hydrogen-passivated Ge(100)-2×1 surface with one hydrogen atom on each dimer atom, etch step (*Ge)2(*GeH)Ge• + CH2F2(g) → (*Ge)2(*GeH)GeF + CH2F(g) (the dangling bond taking F from CH2F2), lateral cell size: 1.28 nm² | RPBE//r2SCAN+rVV10 (remark: r2SCAN+rVV10 missed its lab check on barriers; semilocal DFT tends to lower or remove radicals' barriers) | activation barrier relative to the adsorbed reactants 1.07 eV | transition-state energy relative to the separated reactants 1.22 eV | Ea,rev (from adsorbed products) 0.64 eV | ΔE_overall (maximum of later-state minus earlier-state energy, incl. desorption) 1.22 eV
a regular Si-Si bond near the interface of SiO2 on Si0.75Ge0.25(001) strained to Si, 1.5 Å into the Si0.75Ge0.25 from interface 1, at a site bonded to 1 O + 3 Si | HSE06 (remark: one site in one model; one charge is only metastable; this method missed its lab check) | Et − Ev (+2/0), Si0.75Ge0.25 -0.84 eV | EC − Et (+2/0, Si0.75Ge0.25) 1.75 eV | defect level (+2/0) above EV of a-SiO2 2.90 eV | energy from the +2/0 transition level up to the amorphous SiO2 CBM 4.57 eV
a-SiO2/a-InGaZnO4 stack (model 2), Si atom (bonded to 4 O at 1.61 to 1.64 Å; 6.1 Å from the defect's centre; 1.1 Å into the amorphous SiO2 from the interface) at an O vacancy with added H (charge +3; 0.6 Å into the amorphous InGaZnO4 from the interface) in a stack | HSE06 ΔSCF (remark: atoms' shifts narrowly missed their lab check; one small model of the interface; includes a wider rearrangement of the stack; atoms move off their sites; the passivant doesn't stay bonded at the defect; the frozen core made Si's shifts 12% too large in test molecules) | ΔBE(Si 2p) vs. the interior mean of defect-free amorphous SiO2 0.73 eV
TS for O hopping inward at the stepped Ir(211) face, 5.5 oxygen atoms per square nanometre adsorbed (4 per cell), the most weakly bound one between its most stable site up to 2.15 Å deep and its most stable site 2.15 to 4.3 Å deep, the others staying on the surface | rev-vdW-DF2 | height of O relative to the top atomic plane of the clean surface -3.00 Å | nearest-neighbor O–Ir distance 1.92 Å | d(O–O) to the nearest other atom of the adlayer 4.68 Å | Bader charge on O -0.85 e
monoclinic ZrO2 (P21/c), vanadium (V, which isn't a vacancy) on Zr's site, charge -2, spin 3/2, about C1 symmetry, nucleus: O with 2 Zr at 1.99 to 2.08 Å and 1 V at 2.17 Å, 2.17 Å from the atom with the most spin | r2SCAN on HSE06 geometries (remark: in a test radical the isotropic part was over 25% off the all-electron value) | ¹⁷O hyperfine coupling (Axx + Ayy + Azz)/3 1.15 MHz | ¹⁷O anisotropic hfi parameter (A∥ − a)/2 -0.14 MHz
YAG (Y3Al5O12) (Ia-3d), Pd on Al's site, on the 16a site with 6 O neighbours at a mean 1.92 Å | HSE06 (remark: less sure for a partly filled d or f shell; the host's gap may be too narrow) | E(1+/0) - E_VBM 2.82 eV | E_CBM - E(1+/0) 3.46 eV | E(0/1-) - E_VBM 3.34 eV | E_CBM - E(0/1-) 2.94 eV | E(1-/2-) - E_VBM 5.18 eV | E_CBM - E(1-/2-) 1.11 eV
reduced-density amorphous InGaZnO4 (ρ = 5.53 g cm⁻³), O atom (bonded to 2 In and 2 Ga; 3.28 Å from the defect) at an O vacancy with one H 2.6 Å away (charge -1; as H on metal; the missing O was bonded to 2 In and 1 Zn; the metals nearest to the vacant site are In at 1.5 Å, In at 1.9 Å, Zn at 3.3 Å, Zn at 3.4 Å and Zn at 3.5 Å) | r2SCAN (remark: such values missed their lab check; a learned potential made the glass; the structure isn't a minimum in HSE06; metals trap two of the electrons, and in HSE06 such forms are almost never as stable as charge +1) | ¹⁷O quadrupole coupling constant (C_Q) 2.28 MHz | quadrupolar asymmetry 0.78
amorphous In-Ga-Zn oxide (In:Ga:Zn = 3:2:1), In atom (bonded to 5 O; to 6 O without the defect; 3.87 Å from the defect) at an O vacancy holding one H (charge -1; as H on metal; the missing O was bonded to 1 In, 1 Ga and 2 Zn; nearest metals Ga at 1.8 Å, Zn at 2.1 Å, In at 2.4 Å, Zn at 2.7 Å and Ga at 3.2 Å) | r2SCAN (remark: not checked against measurements; a learned potential made the glass; it may ionize in a larger cell; metals trap two of the electrons, and in HSE06 such forms are almost never as stable as charge +1; without the cell's charged background, about 0.2 eV higher per unit of positive charge; with the core hole its sign may differ) | initial-state In 1s core-level shift (CLS) from the mean In binding energy in the defect-free film 0.38 eV | ΔEB(In 1s, initial state) with respect to the same site in the defect-free cell 0.39 eV
SiFI2 adsorbate on the Si/Ti-terminated Ti5Si3(0001) facet | rev-vdW-DF2 (remark: this method missed its lab check; the program warned about an electronic state) | formation energy w.r.t. HF(g) + SiH4(g) + HI(g) + H2(g) -5.40 eV
bare TiN(100), surface Ti atom (bonded to 5 N, and to O of the adsorbate; level with the adsorbate-free surface's top heavy atom) beside the adsorbed product of the step CoCp(CO)2 → Co(C5H5)(CO)* + CO*, coverage 0.86 per nm² | PBEsol ΔSCF on r2SCAN+rVV10 geometries (remark: its lab check passed, but had no case like this; its calibration, in a metal, may not carry over; the product may have lower forms) | Ti 2p3/2 core-level binding energy relative to EF (calibrated against one experimental peak) 455.01 eV
the gas-phase insertion SiF4 + SiHCl → SiHClFSiF3 | transition-state theory with Eckart tunneling on PBE0-D3(BJ)//ωB97X-D3(BJ) (remark: the same calculation in ωB97M-V missed its lab check on rates; may be far slower at low pressure) | log₁₀[k∞(100 °C)/(cm³ molec⁻¹ s⁻¹)] -17.2 | log₁₀[k∞(200 °C)/(cm³ molec⁻¹ s⁻¹)] -16.5 | log₁₀[k∞(300 °C)/(cm³ molec⁻¹ s⁻¹)] -15.9 | log₁₀[k∞(400 °C)/(cm³ molec⁻¹ s⁻¹)] -15.5
zinc-blende ZnS, Mo replacing Zn | r2SCAN (remark: this charge state isn't settled) | minimum Mo–S interatomic distance in charge state +1 2.37 Å | displacement of Mo from the lattice site in charge state +1 0.12 Å | minimum Mo–S interatomic distance in charge state 0 2.41 Å | displacement of Mo from the lattice site in charge state 0 0.01 Å
BiSbTe3 (P2/m), Hf replacing Sb, ordered alloy, chemical potentials referenced to the elemental phases | HSE06 (remark: an unsure finite-size correction; a hybrid suits this metal reservoir poorly; not checked against measurements) | formation energy with the Fermi level at midgap -2.19 eV | lowest-formation-energy charge state at midgap 1 e | charge-state +1 formation energy (EF at the VB maximum) -2.50 eV
amorphous In-Ga-Zn-O (In:Ga:Zn = 10:1:1), In atom (bonded to 5 O; to 6 O without the defect; 3.38 Å from the defect) at an O vacancy holding one H (charge +1; as H on metal; the missing O was bonded to 4 In; nearest metals In at 2.0 Å, In at 2.5 Å, In at 2.6 Å, In at 3.4 Å and In at 4.2 Å) | LAK on r2SCAN geometries (remark: such values missed their lab check, which had only other elements; a learned potential made the glass) | ¹¹⁵In nuclear quadrupole coupling constant (C_Q) 232 MHz
amorphous In-Ga-Zn-O (In:Ga:Zn = 1:2:1), Zn atom (neighbours O at 1.95, 1.99, 2.13 and 2.28 Å; H at 1.69 Å; nearest metal Ga at 2.79 Å; 1.69 Å from the defect) at interstitial H (charge -1; as H on metal; nearest metals Zn at 1.7 Å, Ga at 1.9 Å, Zn at 2.4 Å, Ga at 2.5 Å and In at 3.4 Å) | LAK on r2SCAN geometries (remark: such values missed their lab check; a learned potential made the glass; usually not the lowest form at this charge) | C_Q (e²qQ/h) of ⁶⁷Zn 20.4 MHz | quadrupolar asymmetry 0.71
zinc-blende Si0.5Ge0.5, complex of B replacing Si and a F interstitial, an ordered alloy, charge -1, spin 1/2, about C3v symmetry, nucleus: Si with 4 Ge at 2.40 to 2.41 Å, 3.83 Å from the atom with the most spin, mean of 3 alike | DD-PBE0 on HSE06 geometries (remark: this charge is never the stable one; probably depends on the cell's size) | net spin within the atom's Voronoi cell 0.007 electrons
Si–Si bond scission by HF2⁻ in water for the silicon model cluster SiH2(SiH3)–SiH3, adduct-free direct alternative to the lowest reaction path identified, at 1 M etchant with 6 more explicit waters | ωB97M-V/C-PCM//B3LYP-D4 (remark: this method missed its lab check; rough, as a constrained structure stands in for a saddle) | activation free energy at 25 °C (largest rise from the reactants or any earlier minimum) 112.4 kJ/mol
Ru2Al3 (I4/mmm), freestanding (101) thin film (t = 1.26 nm), 21-layer slab, Al-terminated on both sides, outermost Al–Al interlayer spacing 0.58 Å before relaxation | RPBE on rescaled r2SCAN geometries (remark: this method missed its lab check on elements' work functions) | WF 3.90 eV
Si(111), with one H on each top Si atom, band of the twist of CH2 bonded to C and N (3 modes per cell) at the reacting site after the step Si-H* + Hf(NEtMe)4 → Si-Hf(NEtMe)3* + HNEtMe, 1.2 nm² cell | PBEsol (remark: not checked against measurements; the product may have lower forms) | infrared band strength per cell for out-of-plane polarisation 1.0 km/mol
polar orthorhombic (Pca21) Hf0.5Zr0.5O2 with La on 12.5% of the cation sites and compensating vacancies on 3.12% of the O sites, clamped to the polar phase's (001) plane at +2% biaxial strain, in its own lowest orientation, one quasi-random Hf14Zr14La4O62 cell | PBEsol (remark: not checked against measurements; the polar phase is strongly distorted; the best-oriented polar phase is strongly distorted) | relative energy (polar Pca2_1 film = 0) -11.2 meV per formula unit
N2H4* → 2 NH2* on PF3-precovered Rh(111) (3.0 PF3/nm²), periodic surface cell of 1.01 square nanometres | rev-vdW-DF2 | dTS(N–N) of the breaking bond 2.27 Å | TS imaginary mode frequency with a frozen slab (absolute value) 110 cm⁻¹ | q_Bader(ads) at the TS -0.13 e | zero-point energy correction to the forward activation energy -0.16 eV
splitting of surface-bound SiH2I2 into adsorbed SiH2I and one iodine adatom on the silicon-terminated (112) face of tetragonal MoSi2 precovered with 6.5 bromine atoms per square nanometer, periodic surface cell of 1.24 square nanometres | rev-vdW-DF2 (remark: this method missed its lab check on clean surfaces' barriers; the layer has a lower arrangement that the search missed; the barrier may be too high, as the path starts above the reactants' lowest state; the surface itself rearranges; the layer rearranges into a higher form than its reference, and a lower one may exist) | ETS relative to the gas-phase reactant 1.66 eV
monoclinic (P21/c) HfO2 with La on 3.12% of the cation sites and H on 1.56% of the anion sites, stress-free, one quasi-random Hf31LaO63H cell | LDA (remark: not checked against measurements) | ΔE relative to the polar Pca2_1 phase -34.3 meV per formula unit
SiHI2/Si-terminated CoSi2(111) with an Co precoverage of 5.4 nm⁻², periodic surface cell of 1.12 square nanometres | rev-vdW-DF2 | shortest I–Co bond length between adsorbate and surface 2.57 Å | shortest Si–Co bond length between adsorbate and surface 2.28 Å | shortest bond from adsorbate Si to surface Si 2.77 Å | shortest H–Co bond length between adsorbate and surface 1.65 Å | d_max(I-Si) within the adsorbate 2.75 Å | Si–H bond length in the adsorbate 1.67 Å